First-principles data

compound, space group, system, method, remark, result
hexagonal ZnTi4N3, "P6_3/mmc, hexagonal", "Bi-on-Ti substitution (6-fold site), 3.12% Bi doping", DFT-PBEsol, -, density of states N(E) averaged over approximately E_F ± 0.4 eV 0.474 states/eV per atom
tetragonal Y4Ge2N, "I4/mmm, tetragonal", "Sn-on-Ge substitution, 1 out of 10", DFT (LDA), -, density of states N(E) averaged over approximately E_F ± 0.4 eV 0.619 states/eV per atom
C15 Cr2Nb, -, "Ga-on-Nb substitution, 1 out of 8", DFT-PBEsol, -, density of states N(E) averaged over approximately E_F ± 0.4 eV 0.902 states/eV per atom
monoclinic Au2Pd6Zr, "C2/m, monoclinic", -, DFT-HSE06, -, density of states N(E) averaged over approximately E_F ± 0.4 eV 0.312 states/eV per atom
monoclinic Sn2Au3Yb2, "C2/m, monoclinic", "neutral Yb-site vacancy (next to 7 Au, 6 Sn and 1 Yb), supercell of 42 atoms", DFT-r2SCAN, "doubtful: the average over energy may be far from the value at the Fermi level itself, and can even change the other way", density of states N(E) averaged over approximately E_F ± 0.4 eV 3.718 states/eV per atom
trigonal Al3Cu2, "P-3m1, trigonal", -, BEEF-vdW, -, density of states N(E) averaged over approximately E_F ± 0.4 eV 0.290 states/eV per atom
cubic InNi3, "Pm-3m, cubic", -, DFT-PBEsol, -, density of states N(E) averaged over approximately E_F ± 0.4 eV 1.135 states/eV per atom; degree of spin polarisation around E_F -29.89 %; largest atomic spin magnetic moment 0.255 μ_B
tetragonal InPdCa2, "P4/mmm, tetragonal", "neutral Ca-site vacancy, supercell of 32 atoms", DFT-HSE06, -, density of states N(E) averaged over approximately E_F ± 0.4 eV 0.386 states/eV per atom
Ti5NbCN5, P3m1, "neutral C-on-N antisite (site 5 of 5), 48-atom cell", DFT-PBEsol, -, density of states N(E) averaged over approximately E_F ± 0.4 eV 0.352 states/eV per atom
Y3AsTe2, P-3m1, "La substituting for Y (next to 3 As and 3 Te), 1 in 12", DFT (LDA), -, density of states N(E) averaged over approximately E_F ± 0.4 eV 0.514 states/eV per atom
monoclinic CuPdHf6, "C2/m, monoclinic", -, DFT-PBEsol, -, density of states N(E) averaged over approximately E_F ± 0.4 eV 0.840 states/eV per atom
tetragonal Ru3CoSc4C8, "I-42m, tetragonal", -, DFT-PBEsol, -, density of states N(E) averaged over approximately E_F ± 0.4 eV 0.434 states/eV per atom; maximum zone-centre vibrational frequency of the computational cell 1216 1/cm; ΔH_mix relative to ScRuC2 (P4/nmm) and ScCoC2 (P4/nmm) 1.093 meV atom⁻¹